Ga₃W₂Ti [Cmmm, No. 65]
functional: HSE06
remark: without LO-TO splitting
highest zone-center phonon: 301 cm-1

SrO [Pm-3m, No. 221], P = 10 GPa
functional: HSE06
calculated band gap: 4.30 eV
experiment: SrO (phase not stated) at ambient pressure: band gap 5.7 eV (indirect, approximate)

Hf3Zr3PtPd [R3]
functional: HSE06
calculated band gap: 0.00 eV

C₄S₆ [P2₁/c, No. 14]
functional: LDA
calculated smallest direct gap: 1.474 eV